Computed values

SevenNet-l3i5 (machine-learned potential) predicts that hexagonal Hf2CuC [No. 194] has a shear modulus (Hill average) of 61.57 GPa, a Young's modulus (Hill average) of 159.2 GPa, an elastic constant C11 of 213.2 GPa, an elastic constant C12 of 84.21 GPa, an elastic constant C13 of 96.43 GPa and an elastic constant C33 of 176.2 GPa.

Stillinger-Weber (force field) predicts that Zn3SeTe2 [Cc] has a shear modulus (Hill average) of 28.35 GPa, a Young's modulus (Hill average) of 74.85 GPa, a Poisson's ratio (Hill average) of 0.320, a longitudinal speed of sound in a polycrystal of 4.392 km/s, a transverse speed of sound in a polycrystal of 2.260 km/s and an elastic Debye temperature of 252.9 K.

r2SCAN gives tetragonal calcium chromate(VI) [No. 141] a shear modulus (Hill average) of 30.41 GPa, a Young's modulus (Hill average) of 80.98 GPa, an elastic constant C11 of 152.0 GPa, an elastic constant C12 of 22.96 GPa, an elastic constant C13 of 47.75 GPa and an elastic constant C33 of 192.6 GPa.

SevenNet-l3i5 (machine-learned potential) predicts that tetragonal SrHfAu2 [No. 123] has a shear modulus (Hill average) of 22.65 GPa, a Young's modulus (Hill average) of 62.34 GPa, an elastic constant C11 of 107.1 GPa, an elastic constant C12 of 83.46 GPa, an elastic constant C13 of 63.70 GPa and an elastic constant C33 of 120.5 GPa.

PET-OMat-S (machine-learned potential) gives tetragonal SrCuSn2Si [No. 107] a shear modulus (Hill average) of 19.31 GPa, a Young's modulus (Hill average) of 51.95 GPa, an elastic constant C11 of 70.28 GPa, an elastic constant C12 of 58.02 GPa, an elastic constant C13 of 41.19 GPa and an elastic constant C33 of 82.17 GPa.

MACE-MPA-0 (machine-learned potential) predicts that tetragonal FePdNi [No. 107] has a shear modulus (Hill average) of 68.33 GPa, a Young's modulus (Hill average) of 180.7 GPa, an elastic constant C11 of 263.7 GPa, an elastic constant C12 of 76.78 GPa, an elastic constant C13 of 154.7 GPa and an elastic constant C33 of 236.5 GPa.

PET-OMAD-S (machine-learned potential) gives hexagonal LaPtP [No. 187] a shear modulus (Hill average) of 54.46 GPa, a Young's modulus (Hill average) of 142.6 GPa, an elastic constant C11 of 229.5 GPa, an elastic constant C12 of 113.1 GPa, an elastic constant C13 of 80.58 GPa and an elastic constant C33 of 151.8 GPa.

BEEF-vdW gives trigonal ordered PtS1.5Te0.5 [No. 156] (remark: doubtful: it relaxed to a cell whose proportions differ from the given one's by over 8%) a shear modulus (Hill average) of 15.14 GPa, a Young's modulus (Hill average) of 36.78 GPa, an elastic constant C11 of 127.6 GPa, an elastic constant C12 of 33.65 GPa and an elastic constant C13 of 7.21 GPa.

SevenNet-0+D3(BJ) (machine-learned potential) gives ThSeF2 [Pmmn] a shear modulus (Hill average) of 35.21 GPa, a Young's modulus (Hill average) of 94.49 GPa, a Poisson's ratio (Hill average) of 0.342, a longitudinal speed of sound in a polycrystal of 4.192 km/s, a transverse speed of sound in a polycrystal of 2.055 km/s and an elastic Debye temperature of 265.3 K.

PBEsol gives monoclinic ZrSnO4 [No. 14] a shear modulus (Hill average) of 88.31 GPa, a Young's modulus (Hill average) of 231.0 GPa, a Poisson's ratio (Hill average) of 0.308, a longitudinal speed of sound in a polycrystal of 7.243 km/s and a transverse speed of sound in a polycrystal of 3.818 km/s.

PET-OMat-S (machine-learned potential) gives rhombohedral CaSnTe2 [No. 166] a shear modulus (Hill average) of 22.41 GPa, a Young's modulus (Hill average) of 56.02 GPa, an elastic constant C11 of 63.87 GPa, an elastic constant C12 of 18.07 GPa, an elastic constant C13 of 28.03 GPa and an elastic constant C33 of 60.31 GPa.

PBEsol gives monoclinic Sn3Se2Te [No. 15] a shear modulus (Hill average) of 29.97 GPa, a Young's modulus (Hill average) of 75.40 GPa, a Poisson's ratio (Hill average) of 0.258, a longitudinal speed of sound in a polycrystal of 3.796 km/s, a transverse speed of sound in a polycrystal of 2.168 km/s and an elastic Debye temperature of 236.6 K.

MACE-MPA-0 (machine-learned potential) predicts that rhombohedral Sc3InO6 [No. 148] has a shear modulus (Hill average) of 69.06 GPa, a Young's modulus (Hill average) of 181.0 GPa, an elastic constant C11 of 257.4 GPa, an elastic constant C12 of 103.5 GPa, an elastic constant C13 of 119.6 GPa and an elastic constant C33 of 231.8 GPa.

SevenNet-l3i5 (machine-learned potential) gives monoclinic Au3Sn4 [No. 12] a shear modulus (Hill average) of 6.96 GPa, a Young's modulus (Hill average) of 20.14 GPa, a Poisson's ratio (Hill average) of 0.448, a longitudinal speed of sound in a polycrystal of 2.686 km/s, a transverse speed of sound in a polycrystal of 0.827 km/s and an elastic Debye temperature of 96.11 K.

PET-OMAD-S (machine-learned potential) predicts that tetragonal V2MoAl [No. 131] has a shear modulus (Hill average) of 72.27 GPa, a Young's modulus (Hill average) of 190.8 GPa, an elastic constant C11 of 286.6 GPa, an elastic constant C12 of 106.8 GPa, an elastic constant C13 of 130.7 GPa and an elastic constant C33 of 279.8 GPa.

PET-OMAD-S+D3(BJ) (machine-learned potential) predicts that tetragonal Ga2SiS [No. 122] has a shear modulus (Hill average) of 33.35 GPa, a Young's modulus (Hill average) of 86.01 GPa, an elastic constant C11 of 95.62 GPa, an elastic constant C12 of 56.57 GPa, an elastic constant C13 of 51.47 GPa and an elastic constant C33 of 103.0 GPa.

SevenNet-l3i5 (machine-learned potential) predicts that trigonal Rb2KAlF6 [No. 164] has a shear modulus (Hill average) of 8.55 GPa, a Young's modulus (Hill average) of 20.48 GPa, an elastic constant C11 of 21.83 GPa, an elastic constant C12 of 5.33 GPa, an elastic constant C13 of 0.50 GPa and an elastic constant C33 of 49.37 GPa.

PET-OMAD-S (machine-learned potential) gives trigonal Sc3As2S [No. 164] a shear modulus (Hill average) of 55.20 GPa, a Young's modulus (Hill average) of 137.1 GPa, an elastic constant C11 of 157.3 GPa, an elastic constant C12 of 44.95 GPa, an elastic constant C13 of 63.09 GPa and an elastic constant C33 of 140.5 GPa.

MACE-MPA-0 (machine-learned potential) predicts that monoclinic ordered SrAl0.5In1.5 [No. 8] has a shear modulus (Hill average) of 21.22 GPa, a Young's modulus (Hill average) of 53.04 GPa, a Poisson's ratio (Hill average) of 0.250, a longitudinal speed of sound in a polycrystal of 3.482 km/s, a transverse speed of sound in a polycrystal of 2.011 km/s and an elastic Debye temperature of 216.8 K.

MACE-MPA-0 (machine-learned potential) predicts that Mg3ZnSeTe3 [Cm] has a shear modulus (Hill average) of 15.31 GPa, a Young's modulus (Hill average) of 40.78 GPa, a Poisson's ratio (Hill average) of 0.332, a longitudinal speed of sound in a polycrystal of 3.917 km/s, a transverse speed of sound in a polycrystal of 1.966 km/s and an elastic Debye temperature of 208.0 K.

PBEsol predicts that BaCN2 [C2/m] has a shear modulus (Hill average) of 9.28 GPa, a Young's modulus (Hill average) of 26.29 GPa, a highest zone-centre vibration of the computed cell of 2008 cm⁻¹, a Poisson's ratio (Hill average) of 0.417, a longitudinal speed of sound in a polycrystal of 4.188 km/s and a transverse speed of sound in a polycrystal of 1.583 km/s.

PBEsol predicts that monoclinic Li2InBiTe4 [No. 10] has a shear modulus (Hill average) of 20.75 GPa, a Young's modulus (Hill average) of 51.77 GPa, a Poisson's ratio (Hill average) of 0.248, a longitudinal speed of sound in a polycrystal of 3.099 km/s, a transverse speed of sound in a polycrystal of 1.794 km/s and an elastic Debye temperature of 196.9 K.

LDA predicts that orthorhombic ordered Cd0.25Hg0.5Zn0.25Te [No. 38] has a shear modulus (Hill average) of 16.52 GPa, a Young's modulus (Hill average) of 44.40 GPa, a highest zone-centre vibration of the computed cell of 172.1 cm⁻¹, an energy of mixing from Cd3ZnTe4 and Hg3ZnTe4 in the Amm2 structure of 0.924 meV/atom, a Poisson's ratio (Hill average) of 0.344 and a longitudinal speed of sound in a polycrystal of 3.140 km/s.

rVV10 predicts that triclinic NbSe2IBr [No. 2] has a shear modulus (Hill average) of 13.29 GPa, a Young's modulus (Hill average) of 34.18 GPa and a Poisson's ratio (Hill average) of 0.285.